Task: estimate the r2SCAN result for an O atom (bonded to 3 In; 2.70 Å from the defect) at an O vacancy (charge +2; the missing O was bonded to 4 In; nearest metals In at 2.3 Å, In at 2.5 Å, In at 2.5 Å, In at 3.1 Å and In at 3.6 Å) in amorphous In-Ga-Zn oxide (In:Ga:Zn = 10:1:1) (remark: not checked against measurements; a learned potential made the glass; without the cell's charged background, about 0.2 eV higher per unit of positive charge; with the core hole its sign may differ).
Answer: O 1s binding energy shift without final-state effects, relative to the O average in the defect-free film -0.26 eV and defect-induced initial-state shift in the O 1s binding energy of the same atom 0.08 eV

Q: What does r2SCAN give for an O atom (bonded to 1 In and 2 Ga; 3.77 Å from the defect) at an O vacancy (charge +2; the missing O was bonded to 3 Ga; nearest metals Ga at 1.8 Å, Ga at 1.9 Å, Ga at 3.3 Å, Ga at 3.5 Å and Ga at 3.6 Å) in In-Ga-O in the amorphous phase (In:Ga at. ratio 1:5) (remark: not checked against measurements; a learned potential made the glass; includes a lasting rearrangement of the glass; without the cell's charged background, about 0.2 eV higher per unit of positive charge; with the core hole its sign may differ)?
A: The O 1s binding energy shift without final-state effects, relative to the O average in the defect-free film is 0.25 eV and the defect-induced initial-state shift in the O 1s binding energy of the same atom is 0.65 eV.

Q: What does r2SCAN give for an O atom (bonded to 1 In and 2 Ga; 1.91 Å from the defect) at interstitial H (charge -1; as a hydroxyl; nearest metals Ga at 2.5 Å, Ga at 2.6 Å, In at 2.8 Å, Ga at 2.8 Å and Ga at 3.6 Å) in amorphous oxide with a metal composition of In:Ga:Zn = 1:4:1 (remark: not checked against measurements; a learned potential made the glass; metals trap two of the electrons, and in HSE06 such forms are almost never as stable as charge +1; without the cell's charged background, about 0.2 eV higher per unit of positive charge; with the core hole its sign may differ)?
A: The O 1s binding energy shift without final-state effects, relative to the O average in the defect-free film is 0.12 eV and the defect-induced initial-state shift in the O 1s binding energy of the same atom is -0.13 eV.

Q: What does r2SCAN give for an O atom (bonded to 2 In and 2 Zn; 3.59 Å from the defect) at an O vacancy holding one H (charge +1; as H on metal; the missing O was bonded to 3 In and 1 Zn; nearest metals Zn at 1.8 Å, In at 2.2 Å, In at 2.3 Å, In at 2.8 Å and In at 2.9 Å) in In-Zn-O in the amorphous phase (In:Zn at. ratio 1:1) (remark: not checked against measurements; a learned potential made the glass; without the cell's charged background, about 0.2 eV higher per unit of positive charge; with the core hole its sign may differ)?
A: The O 1s binding energy shift without final-state effects, relative to the O average in the defect-free film is 0.36 eV and the defect-induced initial-state shift in the O 1s binding energy of the same atom is 0.03 eV.